1. (110)-oriented MnNiSn surface (space group F-43m), d_slab = 10.2 Å: MS-B86bl (remark: doubtful: it includes the strain energy of another functional's geometry) surface energy 1.3 J m⁻²
2. CaZrIr4Si4 (space group P4/mmm), Pt substituting for Ir, 1 in 12: PBEsol ΔE_sub 0.1 eV
3. orthorhombic CaMoO3, point defect Sb(Ca), 12.5% Sb-doped: LDA density of states within about 0.4 eV of the Fermi energy 0.515 states/eV per atom
4. SnSi7 (space group P21/m), point defect Vac(Si)⁰ (site 6 of 7), 32-atom simulation cell: r2SCAN density of states within about 0.4 eV of the Fermi energy 0.139 states/eV per atom
5. (110)-oriented TaRu3Al2 surface (space group P4/mmm), d_slab = 4.3 Å: mBEEF density of states within about 0.2 eV of the Fermi energy 1.131 states/eV per atom
6. FeRh2Sn (space group I4/mmm), (100) surface, 8.2 Å film: HSE03 net magnetization 1.1 Bohr magnetons per atom
7. LaPdIn4Ga2 (space group P4/mmm), point defect H(i)⁰, 32-atom simulation cell: BEEF-vdW density of states within about 0.4 eV of the Fermi energy 0.338 states/eV per atom
8. Ti3Fe8Al (space group P3m1), neutral Ti vacancy (next to 12 Fe and 4 Ti), 36-atom cell: rMS-RPBEl (remark: doubtful) density of states within about 0.4 eV of the Fermi energy 0.800 states/eV per atom, spin polarization around the Fermi energy -8.38 %, total spin moment per cell 38.76 μB, largest local spin magnetic moment μ_spin 2.162 μB
9. YZn4Ga2 (space group Cmmm): r2SCAN calculated E_gap 0.0 eV
10. ZrCoSi (space group Pnma): r2SCAN density of states within about 0.4 eV of the Fermi energy 0.659 states/eV per atom
11. Sc5Pd4Zn (space group P4/mmm), point defect Vac(Zn)⁰, 40-atom simulation cell: PBEsol density of states within about 0.4 eV of the Fermi energy 0.768 states/eV per atom
12. WMo2VS8 (space group P3m1), point defect W(Mo)⁰ (site 1 of 2), 36-atom simulation cell: rVV10 density of states within about 0.4 eV of the Fermi energy 0.149 states/eV per atom, spin polarization around the Fermi energy -32.55 %, total spin moment per cell 2.512 μB, largest local spin magnetic moment μ_spin 0.764 μB
13. (110)-oriented BaSr2Ca3 surface (space group P4/mmm), d_slab = 13.0 Å: r2SCAN+SOC (remark: doubtful: the cells may differ in a second way, such as a distortion that only some of them made, so their differences needn't come from the stated change) surface energy 0.4 J m⁻²
14. BaHfSe3 (space group Cmcm): PET-MAD-S 1.6 (machine-learned potential) E_form -1.9 eV per atom
15. Ti3Re8Al (space group P3m1): OFR2 (remark: doubtful: it includes the strain energy of another functional's geometry) E_form -0.2 eV per atom
16. Pd2AuCu3 (space group P4/mmm): PET-OMAD-S (machine-learned potential) mean atomic volume 13 Å3/atom
17. Zr3AlN, film, in (110) orientation,, ca. 10 Å thick, outermost aluminum exchanged for indium: PBEsol mean nearest-neighbour (NN) spacing 2.317 angstrom, vertical height h between the lowest and highest atoms 8.530 angstrom, distance from a substituted site to the nearest host atom in the film 2.990 angstrom
18. orthorhombic perovskite NaCoF3: r2SCAN+rVV10 (remark: not the ground state; doubtful: it includes the strain energy of another functional's geometry) E_form -2.6 eV per atom
19. (110)-oriented Zr2NbBi surface (space group P4/mmm), d_slab = 10.4 Å: HSE03 density of states within about 0.2 eV of the Fermi energy 0.681 states/eV per atom
20. (110)-oriented TaRuFeAl surface (space group F-43m), d_slab = 4.2 Å: PBEsol+DMFT maximum long-time d-shell magnetic moment in the paramagnetic phase 1.043 μB, largest instantaneous d-electron local moment 2.011 μB, mass enhancement factor 1.984
21. SnAsTe3 (space group R3m), ultrathin sheet, 2L: rVV10 density of states within about 0.2 eV of the Fermi energy 0.535 states/eV per atom
22. (100)-oriented ScAlGe surface (space group P4/nmm), d_slab = 11.6 Å: PBEsol density of states within about 0.2 eV of the Fermi energy 0.578 states/eV per atom
23. (001)-oriented Ni8Sn2Sb surface (space group Immm), d_slab = 16.4 Å: N12 density of states within about 0.2 eV of the Fermi energy 0.686 states/eV per atom
24. Sb2AsS2 (space group C2/m), point defect Cd(As), substituted fraction x = 1/6: r2SCAN+D3(BJ) cell parameter a 11.06 angstrom, b-axis lattice constant 3.940 angstrom, c 12.31 angstrom, average distance from the impurity site to the 3 nearest atoms 2.825 angstrom, relative change in mean atomic volume 0.290 %